Calculations on K7La5H2O10 [C2/m] (gap: HSE06, wavelength: 589, thickness: 500) with r2SCAN with independent particles and HSE06's gap, at long wavelengths yield an index of refraction n(λ → ∞) at the independent-particle level of 1.80 and a static birefringence Δn (IPA) of 0.077.
Calculations on Ga5O6N [C2/m] (gap: G0W0, wavelength: 589, thickness: 500) with r2SCAN+rVV10 with independent particles and G0W0's gap, at long wavelengths yield an index of refraction n(λ → ∞) at the independent-particle level of 1.88 and a static birefringence Δn (IPA) of 0.027.